{"formula": "Ti4SiCN", "sg": "Cmc21", "xc": "PET-OMAD-S (machine-learned potential)", "arithmetic mean of the Voigt and Reuss shear moduli [GPa]": 109.9, "Hill-averaged Young's modulus [GPa]": 274.3, "highest Γ-point phonon frequency of the simulation cell [cm^-1]": 634.7, "mixing energy relative to Ti4SiN2 and Ti4SiC2 in the Cmcm structure [meV per atom]": -12.64, "VRH Poisson's ratio": 0.248, "longitudinal wave velocity of the polycrystalline aggregate [km s⁻¹]": 8.257}
{"formula": "Ca3PBr3", "sg": "Pm-3m", "xc": "PBEsol", "arithmetic mean of the Voigt and Reuss shear moduli [GPa]": 25.83, "Hill-averaged Young's modulus [GPa]": 63.76, "elastic stiffness c11 [GPa]": 95.11, "elastic stiffness c12 [GPa]": 12.45}